First-principles data

Within a mean-field microkinetic model on RPBE//rev-vdW-DF2 (worse than guessing on published processes), ruthenium thermal ALD on the Ru(0001) surface by alternating Ru(TMM)(CO)3 and N2O pulses (doses: 10 Pa for 2 s then 100 Pa for 10 s, with 5 s purges, tmm: trimethylenemethane) (remark: this model missed its lab check; the model has no sink for the precursor's carbon, so any that stays limits growth; self-limited growth, with solid C favoured) is found to have a net Ru deposition per ALD cycle at 400 °C of 1.0 atoms/nm².
thermal ALD of RuSi on Ru/Si-terminated CsCl-type RuSi(110) from [RuCl2(CO)3]2, then SiCl4, then H2 (doses: 10 Pa for 2 s then 100 Pa for 10 s then 100 Pa for 10 s, with 5 s purges) was studied in a mean-field microkinetic model on rev-vdW-DF2 (worse than guessing on published processes) (remark: this model missed its lab check; growth from the precursor alone may be false; the model has no sink for the precursor's carbon, so any that stays limits growth; unlimited, CVD-like growth from an endless supply of gas, off the film's composition; the outcome rests on a by-product's vapour pressure, which is very unsure), where its net Ru deposition per ALD cycle at 400 °C equals 30 atoms/nm² and its net Si deposition per ALD cycle at 400 °C equals 0.00 atoms/nm².